Computed values

r2SCAN+rVV10 run on ScAgFr2Br6 (Fm-3m, cubic) finished: energy above the hull (EAH) = 0.0 meV per atom, volumetric mass density = 5.44 g/cm3, formation energy with SOC = -1.731 eV per atom
r2SCAN+rVV10 run on vanadium(IV) selenide (R3m, rhombohedral) finished: effective mass of holes in the a–b plane = 1.7 m₀, hole eff. mass (c direction) = 1.6 m₀
r2SCAN meta-GGA run on HfSb2 (P4/nmm) finished: nearest-neighbour Sb–Sb distance = 2.91 angstrom, distance between the nearest hafnium and antimony atoms = 3.00 angstrom
r2SCAN meta-GGA run on Ag2PdRhBa8 (P2/m, monoclinic) finished: theoretical energy gap = 0.00 eV
r2SCAN+rVV10 run on InNa5Cl8 (Cmmm, orthorhombic) finished: EFG Vzz (In) = 3.83 ×10²¹ V/m², asymmetry parameter of the electric field gradient at In = 0.06, In NQCC (absolute value) = 71.5 MHz, highest nuclear quadrupole resonance frequency of indium = 11.9 MHz
r2SCAN meta-GGA run on Sr7HfB6O18 (R-3, rhombohedral) finished: effective mass of electrons in the (001) plane = 0.68 m₀, me* along c = 0.84 m₀
r2SCAN meta-GGA run on Ga6AuAc (P4/mmm, tetragonal) finished: N_6d(EF) of Ac in states/(eV·Ac atom) = 0.24, N_5f(EF) of Ac in states/(eV·Ac atom) = 0.11, N_5d(EF) of Au in states/(eV·Au atom) = 0.057, N_4s(EF) of Ga in states/(eV·Ga atom) = 0.053, N_4p(EF) of Ga in states/(eV·Ga atom) = 0.16
r2SCAN meta-GGA run on dicesium neptunate (I4/mmm, tetragonal) finished: magnitude of the spin contribution to the neptunium magnetic moment in the presence of SOC = 0.88 μ_B
r2SCAN meta-GGA run on Cs2Sn2Ge2O7 (P-3m1) finished: effective mass of electrons in the (001) plane = 0.51 m₀, me* along c = 1.7 m₀
r2SCAN+rVV10 shifted to the HSE06 gap run on Ba3B2S6 (C2/c, monoclinic) finished: direct absorption onset at α = 1 μm⁻¹ = 3.80 eV, theoretical blueshift of the absorption onset from the bandgap = 0.70 eV, direct absorption onset at α = 10 μm⁻¹ = 4.52 eV, α_dir(589 nm) = 0.00 per μm, ideal solar cell efficiency for a 0.5 μm thick absorber with direct absorption only = 0.8 %
r2SCAN meta-GGA run on LaIr2Sn2 (P4/nmm) finished: N(EF) including spin-orbit coupling = 0.54 per eV per atom
r2SCAN+U run on lithium vanadium diphosphate (P21, monoclinic) finished: C46 = -13.4 GPa
r2SCAN meta-GGA run on MgCa3 (P4/mmm, tetragonal) finished: density of states at the Fermi level = 1.02 per eV per atom
HSE06 hybrid DFT run on Y2ZnRhO6 (P21/c) finished: theoretical smallest direct gap = 1.59 eV
r2SCAN+rVV10 run on Sr2ZnSbAs (Cmc21) finished: hole effective mass along the a axis = 0.11 m₀, hole mass along the b-axis = 0.56 m₀, hole eff. mass (c direction) = 0.64 m₀
r2SCAN meta-GGA run on InAu3La (Cmcm, orthorhombic) finished: reflectivity for light of wavelength 450 nm = 56 %, reflectivity for light of wavelength 550 nm = 62 %, reflectivity for light of wavelength 633 nm = 69 %, reflectivity for light of wavelength 650 nm = 70 %